First-principles data

Calculations on Sc4AlN5 in Immm with hybrid DFT (HSE06) yield a theoretical lowest direct band-gap energy E_dir of 1.827 eV.
With DFT (LDA), we obtain for δ′-NbN in P63/mmc (+1.5% uniaxial strain along [1-100]) an electronic DOS in a window of about ±0.2 eV centered on the Fermi energy of 0.216 states/eV per atom, a ⟨vF⟩ of 4.693 10⁵ m/s, an E_strain of 3.668 meV atom⁻¹ and a uniaxial stress (tension positive) of 7.536 GPa.
Calculations on Al3Ga2Ta in P-4m2 with SevenNet-0 (machine-learned potential) yield a lowest ω_opt(Γ) (< 0 if imaginary) of 62.13 cm⁻¹.
Calculations on KRbIn2As2O in Cm with DFT (r2SCAN) yield a lowest ω_opt(Γ) (< 0 if imaginary) of 66.47 cm⁻¹.
Calculations on SnGe8Si3 in Pmm2 with PET-MAD-S 1.6 (machine-learned potential) yield a B0 of 67 GPa.
With DFT-PBEsol, we obtain for BaTa2O6 in C2/m an electron band mass of 1.05 m_0.
Calculations on Al3InSbAs3 in P3m1 (+3% biaxial strain parallel to (10-10)) with DFT-PBEsol yield a lowest ω_opt(Γ) (< 0 if imaginary) of 39.31 cm⁻¹.
Calculations on CuPtMo2 in Pmm2 with EAM (force field) yield a B0 of 128 GPa.